compound, system, method, remark, result
reaction AlH3(N(CH3)3)* → AlH2(N(CH3)3)* + H* on a rhodium (111) surface precovered with 11.9 Al nm⁻², lateral cell area: 1.01 nm², optB88-vdW//rev-vdW-DF2, "the same calculation in rev-vdW-DF2 missed its lab check on clean surfaces' barriers; the barrier may be too high, as the path starts above the reactants' lowest state; the surface itself rearranges; the layer rearranges into a higher form than its reference, and a lower one may exist; the search may have missed a lower arrangement of the layer", "Ea from the adsorbed reactant 0.77 eV; apparent activation barrier, referenced to the gas-phase reactant -0.89 eV; ΔΔE_TS (covered − clean, each vs. gas phase) 2.89 eV"
NH3(ad) → NH2(ad) + H(ad) on Mo(110) with toluene precoverage 1.1 nm⁻², lateral cell area: 1.75 nm², rev-vdW-DF2, this method missed its lab check on clean surfaces' barriers, Ea from the adsorbed reactant 0.67 eV; transition-state energy relative to the separately adsorbed products 1.62 eV